Simulation summary

uncoated AlN(10-10) substrate, ordered monolayer of the phosphonic acid C12H24F3O3P (R-PO(OH)2 → RPO3H* + H*, R = 12,12,12-trifluorododecyl, H* on a surface anion), surface density 4.32 molecules per nm², 2 in each cell; BEEF-vdW on rev-vdW-DF2 geometries (remark: this kind of calculation missed its lab check; such changes were mostly too negative; protons moved, so the layer isn't quite the equation's product; the molecules pull a cation off the surface, and may etch it); change in work function on coating (the step in the vacuum level, with no band bending) 0.77 eV
pristine Ni(111), ordered monolayer of the carboxylic acid C12H25NO2 (R-COOH → RCOO* + ½ H2, R = 11-aminoundecyl), surface density 4.81 molecules per nm², 1 in each cell; optB88-vdW on rev-vdW-DF2 geometries (remark: this kind of calculation missed its lab check; such changes were mostly too negative; noisy by about 0.05 eV); change in work function on coating -2.36 eV
bare rutile SnO2(110), ordered monolayer of C6H6O (R-OH → RO* + H*, R = phenyl, H* on a surface anion), 2.33 molecules per nm², 1 per cell; rev-vdW-DF2 (remark: this kind of calculation missed its lab check; sensitive to the slab's thickness; such changes were mostly too negative); change in work function on coating (the step in the vacuum level, with no band bending) -1.38 eV
pristine Pt(111), ordered monolayer of the phosphonic acid C2H7O3P (R-PO(OH)2 → RPO3H* + ½ H2, R = ethyl), surface density 5 molecules per nm², 1 in each cell; optB88-vdW on rev-vdW-DF2 geometries (remark: this kind of calculation missed its lab check; such changes were mostly too negative; noisy by about 0.05 eV; includes a rearrangement of the surface); change in work function on coating -2.35 eV
uncoated RuAl(110) substrate, ordered monolayer of the amine C6H7N (R-NH2 → RNH2*, R = phenyl), surface density 3.99 molecules per nm², 2 in each cell; r2SCAN+rVV10 on rev-vdW-DF2 geometries (remark: this kind of calculation missed its lab check; r2SCAN+rVV10's magnetism here may be an artefact; such changes were mostly too negative); change in work function on coating -2.00 eV
pristine Ir(111), ordered monolayer of the phosphonic acid C11H25O3P (R-PO(OH)2 → RPO3H* + ½ H2, R = undecyl), surface density 3.93 molecules per nm², 1 in each cell; optB88-vdW on rev-vdW-DF2 geometries (remark: this kind of calculation missed its lab check; such changes were mostly too negative; noisy by about 0.05 eV); change in work function on coating -2.00 eV
pristine Cu(110), ordered monolayer of the phosphonic acid C4H11O3P (R-PO(OH)2 → RPO3H* + ½ H2, R = butyl), surface density 4.46 molecules per nm², 2 in each cell; rev-vdW-DF2 (remark: this kind of calculation missed its lab check; such changes were mostly too negative; a thicker slab binds a little more weakly); change in work function on coating -0.51 eV
uncoated RuO2(110) substrate, ordered monolayer of the amine C12H27N (R-NH2 → RNH2*, R = dodecyl), surface density 2.55 molecules per nm², 1 in each cell; optB88-vdW on rev-vdW-DF2 geometries (remark: this kind of calculation missed its lab check; r2SCAN+rVV10's magnetism here may be an artefact; such changes were mostly too negative; noisy by about 0.05 eV; without spin, though the layer may be magnetic); change in work function on coating -1.80 eV
bare tetragonal SrTiO3(001), SrO-ended, ordered monolayer of the amine C10H6F17N (R-NH2 → RNH2*, R = 1H,1H,2H,2H-perfluorodecyl), surface density 1.65 molecules per nm², 1 in each cell; optB88-vdW on rev-vdW-DF2 geometries (remark: this kind of calculation missed its lab check; such changes were mostly too negative); change in work function on coating (the step in the vacuum level, with no band bending) 0.10 eV
uncoated θ-TaN(0001) whose outermost layer is Ta, ordered monolayer of the phosphonic acid C18H39O3P (R-PO(OH)2 → RPO3H* + ½ H2, R = octadecyl), surface density 3.36 molecules per nm², 1 in each cell; rev-vdW-DF2 (remark: this kind of calculation missed its lab check; such changes were mostly too negative; a packing that reacted further is lower, so the layer may not last); change in work function on coating -3.03 eV
uncoated GaN(10-10) substrate, ordered monolayer of the carboxylic acid C19H38O2 (R-COOH → RCOO* + H*, R = octadecyl, H* on a surface anion), surface density 4.06 molecules per nm², 2 in each cell; optB88-vdW on rev-vdW-DF2 geometries (remark: this kind of calculation missed its lab check; such changes were mostly too negative); change in work function on coating (the step in the vacuum level, with no band bending) -1.01 eV
pristine Al(111), ordered monolayer of the phosphonic acid C8H19O3P (R-PO(OH)2 → RPO3* + H2, R = octyl), surface density 4.84 molecules per nm², 1 in each cell; BEEF-vdW on rev-vdW-DF2 geometries (remark: this kind of calculation missed its lab check; such changes were mostly too negative; a thicker slab binds a little more weakly; the molecules pull a cation off the surface, and may etch it); change in work function on coating -1.75 eV
ZrO2(001) (monoclinic, clean surface), ordered monolayer of the sulfonic acid C8H18O3S (R-SO3H → RSO3* + H*, R = octyl, H* on a surface anion), surface density 2.48 molecules per nm², 2 in each cell; r2SCAN+rVV10 on rev-vdW-DF2 geometries (remark: this kind of calculation missed its lab check; such changes were mostly too negative; the surface may rebuild to a lower form; includes a rearrangement of the surface); change in work function on coating (the step in the vacuum level, with no band bending) -1.02 eV
uncoated TiN(100) substrate, ordered monolayer of the sulfonic acid C6H6O3S (R-SO3H → RSO3* + ½ H2, R = phenyl), surface density 4.48 molecules per nm², 2 in each cell; rev-vdW-DF2 (remark: this kind of calculation missed its lab check; such changes were mostly too negative); change in work function on coating 0.34 eV
pristine Ag(111), ordered monolayer of the carboxylic acid C7H5F9O2 (R-COOH → RCOO* + ½ H2, R = 1H,1H,2H,2H-perfluorohexyl), surface density 2.32 molecules per nm², 1 in each cell; optB88-vdW on rev-vdW-DF2 geometries (remark: this kind of calculation missed its lab check; such changes were mostly too negative; noisy by about 0.05 eV); change in work function on coating -0.43 eV
bare NiAl(110), ordered monolayer of the thiol C11H22S (R-SH → RS* + ½ H2, R = undec-10-enyl), 3.46 molecules per nm², 2 per cell; BEEF-vdW on rev-vdW-DF2 geometries (remark: this kind of calculation missed its lab check; such changes were mostly too negative); change in work function on coating -0.69 eV
pristine Ta(110), ordered monolayer of the phosphonic acid C7H9O3P (R-PO(OH)2 → RPO3H* + ½ H2, R = benzyl), surface density 3.72 molecules per nm², 2 in each cell; optB88-vdW on rev-vdW-DF2 geometries (remark: this kind of calculation missed its lab check; such changes were mostly too negative; noisy by about 0.05 eV); change in work function on coating -2.19 eV
bare Rh(111), ordered monolayer of the carboxylic acid C12H22O2 (R-COOH → RCOO* + ½ H2, R = undec-10-enyl), 4.02 molecules per nm², 1 per cell; r2SCAN+rVV10 on rev-vdW-DF2 geometries (remark: this kind of calculation missed its lab check; such changes were mostly too negative); change in work function on coating -1.09 eV
bare rutile TiO2(110), ordered monolayer of the carboxylic acid C8H8O2 (R-COOH → RCOO* + H*, R = benzyl, H* on a surface anion), 2.61 molecules per nm², 1 per cell; rev-vdW-DF2 (remark: this kind of calculation missed its lab check; sensitive to the slab's thickness; such changes were mostly too negative); change in work function on coating (the step in the vacuum level, with no band bending) -1.76 eV
(0001)-oriented α-Al2O3 with a hydroxylated surface (15.3 bridging OH sites/nm²), ordered monolayer of the aminosilane C10H16F9NSi (O-H* + R-SiMe2(NMe2) → O-SiMe2R* + HNMe2, R = 1H,1H,2H,2H-perfluorohexyl), surface density 2.56 molecules per nm², 2 in each cell; optB88-vdW on rev-vdW-DF2 geometries (remark: this kind of calculation missed its lab check; such changes were mostly too negative); change in work function on coating (the step in the vacuum level, with no band bending) 1.20 eV
tetragonal W2N of β-Mo2N type, bare (001) surface, ordered monolayer of the carboxylic acid C9H18O2 (R-COOH → RCOO* + ½ H2, R = octyl), surface density 5.46 molecules per nm², 1 in each cell; BEEF-vdW on rev-vdW-DF2 geometries (remark: this kind of calculation missed its lab check; such changes were mostly too negative); change in work function on coating -1.41 eV
bare Mo(110), ordered monolayer of the thiol C7H8S (R-SH → RS* + ½ H2, R = benzyl), 3.58 molecules per nm², 1 per cell; BEEF-vdW on rev-vdW-DF2 geometries (remark: this kind of calculation missed its lab check; such changes were mostly too negative); change in work function on coating -1.40 eV
bare ZnO(10-10) in the wurtzite structure, ordered monolayer of the thiol C12H10S (R-SH → RS* + H*, R = biphenyl-4-yl, H* on a surface anion), surface density 2.98 molecules per nm², 1 in each cell; rev-vdW-DF2 (remark: this kind of calculation missed its lab check; such changes were mostly too negative); change in work function on coating (the step in the vacuum level, with no band bending) -0.71 eV
pristine Co(0001), ordered monolayer of the carboxylic acid C11H5F17O2 (R-COOH → RCOO* + ½ H2, R = 1H,1H,2H,2H-perfluorodecyl), surface density 2.72 molecules per nm², 1 in each cell; rev-vdW-DF2 (remark: this kind of calculation missed its lab check; such changes were mostly too negative); change in work function on coating 0.27 eV
pristine W(110), ordered monolayer of the thiol C18H38S (R-SH → RS* + ½ H2, R = octadecyl), surface density 3.54 molecules per nm², 1 in each cell; optB88-vdW on rev-vdW-DF2 geometries (remark: this kind of calculation missed its lab check; such changes were mostly too negative; noisy by about 0.05 eV); change in work function on coating -2.07 eV
bare rutile GeO2(110), ordered monolayer of the amine C10H6F17N (R-NH2 → RNH2*, R = 1H,1H,2H,2H-perfluorodecyl), 3.74 molecules per nm², 2 per cell; BEEF-vdW on rev-vdW-DF2 geometries (remark: this kind of calculation missed its lab check; sensitive to the slab's thickness; such changes were mostly too negative); change in work function on coating (the step in the vacuum level, with no band bending) -1.85 eV